When a free-standing (011) slab of polar orthorhombic (Pca21) HfO₂ with 8 cation layers (polar axis c, in-plane lattice relaxed, with areas as cut, with 1 × (OH⁻ added on the positive face and H⁺ added on the negative face) per 37 Å² cell) is calculated with r²SCAN+rVV10 (remark: not checked against measurements), the average bond length of 2-fold coordinated O at the negative polar surface is 2.03 Å, the average net Bader charge of O with 2 cation neighbors at the P− surface is -1.30 e, the average bond length of 3-fold coordinated O at the negative polar surface is 2.10 Å, the average net Bader charge of O with 3 cation neighbors at the P− surface is -1.31 e, the avg. OH–cation bond length (CN 2, negative polar face) is 2.19 Å and the mean net charge from Bader analysis of OH with 2 cation neighbours on the polarisation's negative face is -0.71 e.